First-principles data

[r²SCAN] GeSiSb2O [Cc] (remark: doubtful: it includes the strain energy of another functional's geometry): formation energy = -0.40 eV per atom
[GGA-PBE] Nb2SeS [P-6m2]: formation energy = -0.77 eV per atom
[GGA-PBEsol] Fe4N [Pm-3m]: formation energy = -0.10 eV per atom; vs measured: formation enthalpy = -11.1 kJ/mol (roaldite, 298.15 K)
[GGA-PBEsol] In3P2Sb [C222]: formation energy = -0.12 eV per atom
[r²SCAN] Cu2NiAg [F-43m]: formation energy = 0.21 eV per atom
[LDA] 6H-GeC, initial space group P63mc, form 2: formation energy = 0.38 eV per atom
[revTPSS] MgMo4Al [C2/m] (remark: doubtful: it includes the strain energy of another functional's geometry): formation energy = 0.12 eV per atom
[PET-OMat-S (machine-learned potential)] CoNiSi2 [P4/mmm]: formation energy = -0.35 eV per atom
[PET-MAD-S 1.6 (machine-learned potential)] tetragonal K2SnBr6: formation energy = -1.49 eV per atom; vs measured: K2SnBr6 (phase not stated): formation enthalpy = -1218 kJ/mol, or -1.4026 eV/atom (298 K)
[r²SCAN] LuTiSi2O7 [C2/c]: formation energy = -3.27 eV per atom
[LDA] Cd2AsBr [R3m]: formation energy = -0.33 eV per atom
[r²SCAN+rVV10] Sr2NbRuO6 [I4/m] (remark: doubtful: it includes the strain energy of another functional's geometry): formation energy = -2.72 eV per atom
[r²SCAN] rutile HfO2 (remark: doubtful: it includes the strain energy of another functional's geometry): formation energy = -3.89 eV per atom; vs measured: HfO2 (phase not stated): formation enthalpy = -1113.5 kJ/mol, or -3.8469 eV/atom (298 K)
[PW91] Pb2ZrTiO6 [Amm2]: formation energy = -2.50 eV per atom
[PBE+U] YCo2F8 [I-42m]: formation energy = -3.02 eV per atom
[AM05] Ba2AlNbO6 [P4/mmm] (remark: doubtful: it includes the strain energy of another functional's geometry): formation energy = -2.87 eV per atom
[GGA-PBE] TiW2MoS8 [Pmm2] (remark: doubtful: it includes the strain energy of another functional's geometry): formation energy = -0.92 eV per atom
[PET-OMAD-S (machine-learned potential)] Li2NbBiSe6 [R-3]: formation energy = -0.51 eV per atom
[GGA-PBE] Mg2SnPCl3 [P4/mmm]: formation energy = -1.04 eV per atom
[PBEsol+D3(BJ)] In3Ga2AlN6 [Cm] (remark: doubtful: it includes the strain energy of another functional's geometry): formation energy = -0.59 eV per atom
[LAK] Mg2Cd2Se3Te [Cm]: formation energy = -1.03 eV per atom
[PBE+U] pyrochlore Er2Mn2O7: formation energy = -2.92 eV per atom
[r²SCAN] CsCl-type SiRu [Pm-3m]: formation energy = -0.65 eV per atom; vs measured: SiRu (phase not stated): formation enthalpy = -67 kJ/mol (298 K)
[PBE+SOC] 1T-HfSe2 [P-3m1] (remark: doubtful: it includes the strain energy of another functional's geometry): formation energy = -1.32 eV per atom
[GGA-PBEsol] monoclinic NiWO4, ferromagnetic: formation energy = -1.73 eV per atom; vs measured: NiWO4 (monoclinic, P2/c): formation enthalpy = -1128.8 kJ/mol (298 K)
[BLYP] Lu2PdGa8 [P4/mmm]: formation energy = -0.38 eV per atom
[GGA-PBE] CoNi2Si6 [P-3m1]: formation energy = -0.41 eV per atom
[GGA-PBE] WMo3N4 [P-6m2] (remark: doubtful: it includes the strain energy of another functional's geometry): formation energy = -0.36 eV per atom
[GGA-PBEsol] YSc2InN4 [Pmm2]: formation energy = -1.43 eV per atom
[GGA-PBE] cubic PbZrO3 [Pm-3m]: formation energy = -2.47 eV per atom
[MACE-MPA-0 (machine-learned potential)] WMoSi4 [P4/mmm]: formation energy = -0.44 eV per atom
[GGA-PBE] CoAgSnSb [Pmn21]: formation energy = 0.13 eV per atom